[PBEsol] intermetallic Ti3CuAl2(001) surface in P2/m, No. 10, 6.8 Å film: work function = 4.29 eV
[LDA] scandium zinc indium oxide (ScZn3InO6) in R3m, No. 160, neutral vacant Zn site (VZn) (site 3 of 3), 33-atom cell: calculated widest gap near the Fermi level = 1.424 eV, calculated gap between filled and empty levels = 0.000 eV
[HSE06] lithium barium rhenium nitride (LiBa2ReN4) in P21/m, No. 11, W on the Re site (WRe), 1 in 4: lattice constant a = 6.532 Å, lattice constant b = 6.005 Å, lattice constant c = 7.537 Å, mean distance from the doped site to its 4 nearest neighbours = 1.863 Å, change in volume per atom = 0.827 %
[r2SCAN] intermetallic MnNi6Zn in P4/mmm, No. 123: lattice constant a = 5.021 Å, lattice constant c = 3.515 Å
[PBEsol] cadmium mercury zinc telluride (Cd3HgZn2Te6) in Pm, No. 6, Sb on the Te site (SbTe) (next to 1 Cd and 3 Zn), 1 in 12: substitution energy = 1.38 eV
[PBEsol] Mo4S5Se2Te, Cl on the Se site (ClSe) (site 2 of 2) in a sheet, 1 in 8 (remark: doubtful): electron affinity = 3.81 eV
[SG4] francium potassium yttrium bromide (Fr2KYBr6) in Fm-3m, No. 225, (110) surface, 8.2 Å film: electron affinity = 1.98 eV
[r2SCAN+D3(BJ)] high-pressure clinoenstatite (MgSiO3) in C2/c, C substituting for O (4-fold site), 1 in 24 (remark: doubtful: it includes the strain energy of another functional's geometry): substitution energy = 9.24 eV